{"formula": "La3Sb", "sg": "No. 221", "xc": "r²SCAN+rVV10", "cell volume per atom [Å³/atom]": 30.7}
{"formula": "SnInCsBr6", "sg": "No. 149", "xc": "r²SCAN+rVV10", "cell volume per atom [Å³/atom]": 40.6}
{"formula": "MgSrK2Br6", "sg": "No. 14", "xc": "r²SCAN+rVV10", "cell volume per atom [Å³/atom]": 31.8}
{"formula": "Rh2Y5Ge", "sg": "No. 140", "xc": "r2SCAN", "cell volume per atom [Å³/atom]": 24.1}